Calculated properties

Formula  Symmetry  System  Functional  Remark  Result
Sn3Ge2Si(100)  No. 119  6.5 Å layer with hydrogen surface passivation  r²SCAN+D3(BJ)  -  γ (relative to bulk and molecular H2) 0.474 J/m2
Nb2MoRu  No. 123  neutral niobium monovacancy, supercell size: 32 atoms, reference: pure elements  GGA-PBEsol  -  energy of formation 3.69 eV
ordered Cd0.4Zn0.6O  No. 166  substitutional magnesium on the zinc site (site 1 of 2), 1 of 12 replaced  r²SCAN  -  energy of substitution -2.84 eV
CaAuGa  -  (100) film, about 8 Å thick (on the ordered crystal's own axes), with Ba for the outermost Ca  OFR2  -  WF 2.09 eV
Ag2In3(100)  No. 127  11.2 Å thick film  vdW-DF-cx  -  WF 3.97 eV
GdCdGa  No. 157  substitutional lithium on the gallium site (next to 6 Cd and 3 Gd), 1 of 9 replaced  GGA-PBEsol  -  mean density of states in a window of roughly ±0.4 eV centred on E_F 0.607 states/eV per atom; spin polarisation near the Fermi level -37.87 %; net spin magnetisation per cell 63.92 μ_B; maximum atom-resolved spin moment 7.035 μ_B
ScFeSi  -  (100) slab, thickness ≈ 10 Å, indices referred to the ordered cell, Co substituted for the outermost Fe  GGA-PBEsol  -  average nearest-neighbor distance 2.401 Å; separation of the outermost nuclei along the surface normal 7.726 Å; nearest-neighbor distance between a substituted site and the rest of the film 2.274 Å
WRu5Al4  No. 123  neutral ruthenium monovacancy (site 2 of 3), supercell of 40 atoms  r²SCAN  -  average displacement of first-nearest-neighbor atoms away from the defect site -0.059 Å; largest displacement of a host atom 0.114 Å
Hf2TiSiC4(11-20)  No. 156  6.8 Å thick film  GGA-PBEsol  -  specific surface energy 1.75 J/m2
manganese(II) fluorosulfate (MnS2O6F2)  No. 147  neutral oxygen monovacancy, supercell of 33 atoms  DD-r²SCANH  -  computed maximum gap around the Fermi energy 8.966 eV; computed E_LUMO − E_HOMO 8.966 eV; net spin magnetisation per cell 15 μ_B; maximum atom-resolved spin moment 4.678 μ_B
CdZn2S2Se  No. 8  substitutional mercury on the cadmium site (next to 4 S), 1 of 6 replaced  r²SCAN+rVV10  -  computed maximum gap around the Fermi energy 1.652 eV; computed E_LUMO − E_HOMO 1.652 eV
Rb2ZrBr6  No. 87  -  HLE17  -  computed maximum gap around the Fermi energy 2.959 eV; computed E_LUMO − E_HOMO 2.959 eV
AgIn5Sb(100)  No. 107  4.9 Å thick film  HSE  doubtful: it includes the strain energy of another functional's geometry  specific surface energy 0.40 J/m2
Sr2Au4InSi3  No. 115  -  HSE  doubtful: it includes the strain energy of another functional's geometry  E_f -0.46 eV/atom
CsKNa2SeTe  P4mm  -  r²SCAN  -  elastic stiffness constant C44 7.06 GPa; Poisson's ratio (Voigt–Reuss–Hill average) 0.286; longitudinal wave velocity of the polycrystalline aggregate 2.991 km/s; transverse elastic wave velocity in the polycrystal 1.636 km/s; Debye temperature (elastic) 166.5 K
SrGeF6  R-3m  (11-20) surface, 7.1 Å film  HSEsol  -  electron affinity 2.79 eV